Compound & Space group & System & Method & Result \\
\hline
Na2CaP4O12 & P4/nbm & valence-band holes & HSE06 + spin-orbit coupling & highest power factor over relaxation time (900 K) 11 ×10¹⁰ W/(m K² s) \\
Bi2O2S & P-3m1 & - & r2SCAN meta-GGA & hole polaron mass 1.8 m_e \\
Hf4MnRu3 & P4/mmm & - & r2SCAN + spin-orbit coupling & magnetic anisotropy constant -0.030 MJ/m³; magnetic anisotropy energy -0.025 meV per magnetic atom \\
Ba2Ag(BO3)2 & C2/m & - & r2SCAN shifted to the HSE06 gap & direct absorption at 589 nm 60 per μm \\